First-principles data

Calculations on a slab model of the (10-10) surface of RhBi (around 7 angstroms thick, outermost bismuth swapped out for tin) with RPBE (remark: doubtful) yield a near-Fermi-level density of states (DOS, window half-width ≈ 0.2 eV) of 0.730 states/eV per atom.
Calculations on the (001) facet of HfNbO4 in P2_1/c (5.3 Å thick layer) with BLYP yield a near-Fermi-level density of states (DOS, window half-width ≈ 0.2 eV) of 0.432 states/eV per atom.
With DFT-PBE, we obtain for the (11-20) facet of GaAl3As4 in P-3m1 (9.3 Å thick layer) a near-Fermi-level density of states (DOS, window half-width ≈ 0.2 eV) of 0.341 states/eV per atom.
With DFT (r2SCAN), we obtain for the (10-10) facet of Ta2NbC3 in P-3m1 (5.4 Å thick layer) a near-Fermi-level density of states (DOS, window half-width ≈ 0.2 eV) of 0.314 states/eV per atom.